Calculated properties

Task: estimate the RPBE ΔSCF on r²SCAN+rVV10 geometries result for a surface Ti atom (bonded to 5 N, and to O of the adsorbate; 0.1 Å above the adsorbate-free surface's top heavy atom) beside intact adsorbed NO on bare TiN(100) (coverage 0.86 per nm²) (remark: its lab check passed, but had no case like this).
Answer: Ti 2p3/2 binding energy shift relative to the substrate peak 0.45 eV

Task: estimate the RPBE ΔSCF on r²SCAN+rVV10 geometries result for a surface Ti atom (bonded to H and 8 Si, and to Si of the adsorbate; level with the adsorbate-free surface's top heavy atom) beside reacted SiH2I2 (split into SiH2 (on Si and Ti) and 2 × I (on Ti)) on clean (001) face of TiSi2 in the C54 structure (coverage 0.64 per nm²) (remark: its lab check passed, but had no case like this; the thin slab distorts; the surface is metastable, as it has a lower form; other products may be lower).
Answer: Ti 2p3/2 binding energy shift relative to the substrate peak 0.46 eV